DFT results

PBEsol interface line-up with HSE06 oxide band edges run on TiN electrode on a dielectric bilayer of 2.1 nm HfO2 and 0.5 nm SiO2 with 1 tantalum, 3 nitrogen and 4 hafnium atoms in the capping, oxygen and contact planes respectively finished: effective work function = 4.40 eV
PBEsol interface lineup with HSE06 oxide band edges run on NbN/HfO2 (1.4 nm)/SiO2 (0.8 nm) with 1 C and 2 N in the oxygen plane, 3 Hf and 1 Y in the contact plane and 4 C in the second plane finished: effective work function = 4.09 eV